We ran DFT (PBEsol) on the Sc-Ni-Pd-Zn compound Sc₆NiPd₂Zn₃ (Cmmm) and found that its E_f is -0.6 eV per atom.
When the Ti-Pd compound Ti₃Pd₅ (P4/mmm) is calculated with DFT (LDA) (remark: doubtful: it includes the strain energy of another functional's geometry), the E_f is -0.6 eV per atom.
We ran SevenNet-0 (machine-learned potential) on Rb2LiGaF6 (Fm-3m) and found that its E_f is -2.8 eV per atom.
When Ru7Ir (Cmm2) is calculated with PET-MAD-S 1.6 (machine-learned potential), the E_f is 0.0 eV per atom.
When the Pd-Hf-Sn compound Pd₆HfSn (Fm3̄m) is calculated with DFT (PBEsol), the E_f is -0.7 eV per atom.
When CaLaTeSe (R3m) is calculated with TPSS (remark: doubtful: it includes the strain energy of another functional's geometry), the E_f is -1.9 eV per atom.
We ran PET-OMat-S (machine-learned potential) on the Y-Zr-Al compound YZr₅Al₄ (P4/mmm) and found that its E_f is -0.3 eV per atom.
When In5GaAs2Bi4 (C2) is calculated with DFT (PBEsol), the E_f is 0.0 eV per atom.
We ran DFT (r2SCAN) on Ga₅N₂AsSb₂ (Cm) and found that its E_f is -0.1 eV per atom.
We ran DFT (r2SCAN) on Sr₂Sn₄Sb₃As (Cm) and found that its E_f is -0.5 eV per atom.
We ran DFT (r2SCAN) on the Hf-Co-Ag compound HfCo₂Ag (P4/mmm) and found that its E_f is 0.1 eV per atom.
When the Sr-Pt-Zn compound Sr₂PtZn₃ (R3̄m) is calculated with hybrid DFT (HSE06), the E_f is -0.4 eV per atom.
We ran DFT (r2SCAN) on Mg₃AuGa₃Ge₂ (magnesium gold gallium germanide) (P6̄2m) and found that its E_f is -0.2 eV per atom.
We ran hybrid DFT (HSE06) on mercuric cyanamide (P2₁/c) (remark: doubtful: it includes the strain energy of another functional's geometry) and found that its E_f is 0.5 eV per atom. Measurements on HgCN2 (phase not stated) find a formation enthalpy of 276 kJ/mol (298 K).
We ran DFT (PBEsol) on ZnSnTeO6 (P312) and found that its E_f is -1.3 eV per atom.
When Ru₂O₅ (ruthenium oxide) (C2/m) is calculated with DFT (r2SCAN), the E_f is -0.9 eV per atom.
When Ni₂Cl₅F₃ (Cm) is calculated with hybrid DFT (HSE06) (remark: not the ground state; doubtful), the E_f is -1.0 eV per atom.
We ran DFT (LDA) on Rh4Zn3Al (I4/mmm) and found that its E_f is -0.6 eV per atom.
We ran MACE-MPA-0 (machine-learned potential) on VNb₂C₂ (vanadium niobium carbide) (Immm) and found that its E_f is -0.5 eV per atom.
When Ga₅B₃Sb₈ (R3m) is calculated with DFT (PBEsol), the E_f is 0.2 eV per atom.
We ran WC on Hg3SeTe2 (P63mc) and found that its E_f is -0.1 eV per atom.
We ran vdW-DF2 on the Sr-Au-Al compound Sr₂AuAl (R3m) and found that its E_f is -0.6 eV per atom.
We ran hybrid DFT (HSE06) on Cs₂SrMnI₄Br₂ (I4/mmm) and found that its E_f is -1.7 eV per atom.
When Ti6PdSn2 (P-62m) is calculated with DFT (PBEsol), the E_f is -0.4 eV per atom.
When In₂Al₂As₃Sb (Pmm2) is calculated with PET-OMat-S (machine-learned potential), the E_f is -0.3 eV per atom.
When ZrW₂Mo₂C₅ (zirconium tungsten molybdenum carbide) (P3m1) is calculated with DFT (r2SCAN), the E_f is -0.2 eV per atom.
We ran RPA@r²SCAN on the Li-Ti-Pd-Al compound LiTiPdAl (F4̄3m) and found that its E_f is -0.6 eV per atom.
When CuAlSTe (I212121) is calculated with LAK (remark: doubtful: it includes the strain energy of another functional's geometry), the E_f is -0.6 eV per atom.
We ran MACE-MPA-0 (machine-learned potential) on the Y-Zr compound YZr₂ (R3̄m) and found that its E_f is 0.1 eV per atom.
We ran DFT (r2SCAN) on Mo3AlNi2 (P3m1) and found that its E_f is 0.2 eV per atom.
When the Mg-Sc-Hf-Ti compound Mg₃Sc₆HfTi₂ (Cmmm) is calculated with DFT (PBEsol) (remark: doubtful: it relaxed to a cell whose proportions differ from the given one's by over 8%), the E_f is 0.0 eV per atom.
When Cd₂Si₂BiAs₃ (C2) is calculated with DFT (r2SCAN), the E_f is -0.1 eV per atom.